Calculated properties

monoclinic Cd2HgS3 [No. 9]; r2SCAN; shear modulus (VRH average) 16.28 GPa; Hill Young's modulus E_H 44.81 GPa; Poisson's ratio (Voigt–Reuss–Hill average) 0.377; polycrystalline longitudinal sound velocity 3.826 km s⁻¹; speed of sound (shear waves, polycrystal) 1.702 km s⁻¹
SrEu4Mg [P4/mmm], on the lattice of SrCa4Mg; PBEsol; shear modulus (VRH average) 10.82 GPa; Hill Young's modulus E_H 26.12 GPa; elastic stiffness constant C11 26.78 GPa; elastic stiffness constant C12 5.47 GPa; elastic stiffness constant C13 12.29 GPa; elastic stiffness constant C33 19.82 GPa
orthorhombic Pb3S4Sn [No. 65]; r2SCAN; shear modulus (VRH average) 32.61 GPa; Hill Young's modulus E_H 82.37 GPa; Poisson's ratio (Voigt–Reuss–Hill average) 0.263; polycrystalline longitudinal sound velocity 3.837 km s⁻¹; speed of sound (shear waves, polycrystal) 2.175 km s⁻¹
PbSn4HgSe6 [P2/m]; PET-OMat-S (machine-learned potential); shear modulus (VRH average) 12.17 GPa; Hill Young's modulus E_H 33.57 GPa; Poisson's ratio (Voigt–Reuss–Hill average) 0.379; polycrystalline longitudinal sound velocity 3.036 km s⁻¹; speed of sound (shear waves, polycrystal) 1.339 km s⁻¹; elastic-constant Debye temperature T_D 148.8 K
monoclinic CaF5Ga [No. 12]; SevenNet-0 (machine-learned potential); shear modulus (VRH average) 32.87 GPa; Hill Young's modulus E_H 86.04 GPa; maximum zone-centre phonon frequency ω_max of the modelled cell 590.0 cm⁻¹; Poisson's ratio (Voigt–Reuss–Hill average) 0.309; polycrystalline longitudinal sound velocity 6.035 km s⁻¹; speed of sound (shear waves, polycrystal) 3.174 km s⁻¹
monoclinic MgSe2 [No. 15]; PET-OMAD-S (machine-learned potential); shear modulus (VRH average) 17.48 GPa; Hill Young's modulus E_H 46.36 GPa; Poisson's ratio (Voigt–Reuss–Hill average) 0.326; polycrystalline longitudinal sound velocity 4.010 km s⁻¹; speed of sound (shear waves, polycrystal) 2.038 km s⁻¹; elastic-constant Debye temperature T_D 235.9 K
hexagonal BiGeK [No. 186]; PET-OMat-S (machine-learned potential); shear modulus (VRH average) 9.88 GPa; Hill Young's modulus E_H 25.59 GPa; elastic stiffness constant C11 39.78 GPa; elastic stiffness constant C12 15.58 GPa; elastic stiffness constant C13 12.50 GPa; elastic stiffness constant C33 29.56 GPa
monoclinic Au2CuSn4 [No. 12]; MACE-MPA-0 (machine-learned potential); shear modulus (VRH average) 13.28 GPa; Hill Young's modulus E_H 37.03 GPa; Poisson's ratio (Voigt–Reuss–Hill average) 0.394; polycrystalline longitudinal sound velocity 2.832 km s⁻¹; speed of sound (shear waves, polycrystal) 1.185 km s⁻¹; elastic-constant Debye temperature T_D 139.6 K
rhombohedral ordered SnS0.4Se0.2Te0.4 [No. 166]; PET-MAD-S 1.6 (machine-learned potential); shear modulus (VRH average) 23.47 GPa; Hill Young's modulus E_H 60.02 GPa; elastic stiffness constant C11 75.42 GPa; elastic stiffness constant C12 26.97 GPa; elastic stiffness constant C13 35.05 GPa; elastic stiffness constant C33 62.47 GPa
cubic ordered Cs0.75Rb0.25Br [No. 229]; PET-MAD-S 1.6 (machine-learned potential); shear modulus (VRH average) 9.71 GPa; Hill Young's modulus E_H 23.60 GPa; elastic stiffness constant C11 30.89 GPa; elastic stiffness constant C12 5.28 GPa; elastic stiffness constant C44 8.06 GPa; Poisson's ratio (Voigt–Reuss–Hill average) 0.215
trigonal Al5As4InP2 [No. 156]; PBEsol; shear modulus (VRH average) 37.43 GPa; Hill Young's modulus E_H 95.94 GPa; elastic stiffness constant C11 128.1 GPa; elastic stiffness constant C12 51.78 GPa; elastic stiffness constant C13 37.81 GPa
Pb2SnMgTe4 [C2/m]; SevenNet-l3i5 (machine-learned potential); shear modulus (VRH average) 20.51 GPa; Hill Young's modulus E_H 52.17 GPa; Poisson's ratio (Voigt–Reuss–Hill average) 0.272; polycrystalline longitudinal sound velocity 3.110 km s⁻¹; speed of sound (shear waves, polycrystal) 1.740 km s⁻¹; elastic-constant Debye temperature T_D 180.3 K
orthorhombic MnPbSc [No. 62]; PET-OMat-S (machine-learned potential); shear modulus (VRH average) 28.04 GPa; Hill Young's modulus E_H 72.97 GPa; Poisson's ratio (Voigt–Reuss–Hill average) 0.301; polycrystalline longitudinal sound velocity 3.533 km s⁻¹; speed of sound (shear waves, polycrystal) 1.884 km s⁻¹; elastic-constant Debye temperature T_D 225.3 K
monoclinic ordered Rb1.5Cs0.5AgBi [No. 6]; PBEsol; shear modulus (VRH average) 6.33 GPa; Hill Young's modulus E_H 16.65 GPa; Poisson's ratio (Voigt–Reuss–Hill average) 0.316; polycrystalline longitudinal sound velocity 2.085 km s⁻¹; speed of sound (shear waves, polycrystal) 1.082 km s⁻¹
ZrAuSn [P63mc]; PET-OMAD-S (machine-learned potential); shear modulus (VRH average) 46.35 GPa; Hill Young's modulus E_H 122.0 GPa; total energy with respect to the Pnma structure -3.09 meV atom⁻¹; Poisson's ratio (Voigt–Reuss–Hill average) 0.317; polycrystalline longitudinal sound velocity 3.937 km s⁻¹; speed of sound (shear waves, polycrystal) 2.040 km s⁻¹
monoclinic AgAlPbS4 [No. 5]; PET-OMAD-S (machine-learned potential); shear modulus (VRH average) 13.66 GPa; Hill Young's modulus E_H 34.88 GPa; Poisson's ratio (Voigt–Reuss–Hill average) 0.277; polycrystalline longitudinal sound velocity 3.043 km s⁻¹; speed of sound (shear waves, polycrystal) 1.691 km s⁻¹; elastic-constant Debye temperature T_D 196.2 K